Calculated properties

At the rSCAN level, KAg2PCl6 [R3] shows a theoretical bandgap energy of 2.96 eV.

At the MS2 level, Al5 Ni3 Ti1 [#44] shows a theoretical bandgap energy of 0.00 eV.

At the HSE12s level, LaFCl2 [P63/mmc] (+0.8% biaxial strain in the (0001) plane) shows a theoretical bandgap energy of 6.11 eV.

At the HSE level, C3 Cr2 Y2 [#12] (-1% biaxial strain in the (001) plane) shows a theoretical bandgap energy of 0.00 eV.